First-principles data

- C (Fd-3m), Mg on C's site next to O on C's site, charge +1, spin 3/2, about Cs symmetry, nucleus: C with 3 C at 1.50 to 1.51 Å and 1 Mg at 2.04 Å, 4.27 Å from the atom with the most spin: HSE (remark: the ground state is unsure) A(¹³C) principal value (smallest in magnitude) 23.2 MHz, intermediate-magnitude principal value of the ¹³C hyperfine tensor 23.5 MHz, principal ¹³C hyperfine coupling constant of largest magnitude 66.0 MHz, core-polarization contribution to the ¹³C isotropic hyperfine coupling constant -16.1 MHz